First-principles data

Within rSCAN, hexagonal PtW<sub>2</sub>TaSe<sub>8</sub> [P-6m2] (remark: doubtful: it includes the strain energy of another functional's geometry) is found to have a formation energy of -0.48 eV per atom. InGa2N3 [Cm] was studied in PBE (remark: doubtful: it includes the strain energy of another functional's geometry), where its formation energy equals -0.22 eV per atom. Within r2SCAN, rhombohedral MgAs<sub>2</sub>TiS<sub>6</sub> [R3] (remark: doubtful: it includes the strain energy of another functional's geometry) is found to have a formation energy of -0.79 eV per atom. Within PBE, clausthalite (lead selenide) is found to have a formation energy of -0.57 eV per atom. In experiments on PbSe (Fm-3m), the formation enthalpy is -102.93 kJ/mol. orthorhombic Ni<sub>2</sub>Pr<sub>3</sub>BaO<sub>8</sub> [Amm2] was studied in PBE+U, where its formation energy equals -2.78 eV per atom. trigonal NbW<sub>3</sub>S<sub>5</sub>Se<sub>3</sub> [P3m1] was studied in r2SCAN (remark: doubtful: it includes the strain energy of another functional's geometry), where its formation energy equals -0.85 eV per atom. Within optB88-vdW, orthorhombic VNb<sub>3</sub>CN<sub>3</sub> [Pmm2] (remark: doubtful: it includes the strain energy of another functional's geometry) is found to have a formation energy of -1.04 eV per atom. trigonal ordered CuS<sub>0.5</sub>Se<sub>0.5</sub> [P3m1] was studied in LDA, where its formation energy equals -0.12 eV per atom.